First-principles data

1. WNaO3F (#4): the Bethe-Salpeter equation (on r²SCAN's bands) BSE binding energy of the lowest singlet exciton 0.935 eV, energy offset ΔE of the lowest optically bright exciton from the lowest singlet state 516 meV, energy difference ΔE between the first non-dark singlet state and the lowest singlet state 0.000 meV, total oscillator strength of the lowest bright exciton 0.47 per nm³, first bright exciton's oscillator strength in its most strongly absorbed polarisation 1.4 per nm³, singlet–triplet exchange splitting of the lowest exciton 203.6 meV
2. BiTaO4 (C2/c): the Bethe-Salpeter equation (on r²SCAN's bands) BSE binding energy of the lowest singlet exciton 0.439 eV, singlet–triplet exchange splitting of the lowest exciton 35.5 meV
3. Tl3In2F7 (P312): the Bethe-Salpeter equation (on r²SCAN's bands) BSE binding energy of the lowest singlet exciton 0.497 eV, energy offset ΔE of the lowest optically bright exciton from the lowest singlet state 0.000 meV, energy difference ΔE between the first non-dark singlet state and the lowest singlet state 0.000 meV, total oscillator strength of the lowest bright exciton 0.82 per nm³, first bright exciton's oscillator strength in its most strongly absorbed polarisation 2.5 per nm³, singlet–triplet exchange splitting of the lowest exciton 791.6 meV
4. InK4Br5 (#87): the Bethe-Salpeter equation (on r²SCAN's bands) BSE binding energy of the lowest singlet exciton 1.132 eV, energy offset ΔE of the lowest optically bright exciton from the lowest singlet state 0.000 meV, energy difference ΔE between the first non-dark singlet state and the lowest singlet state 0.000 meV, total oscillator strength of the lowest bright exciton 2.04 per nm³, first bright exciton's oscillator strength in its most strongly absorbed polarisation 6.1 per nm³, singlet–triplet exchange splitting of the lowest exciton 534.0 meV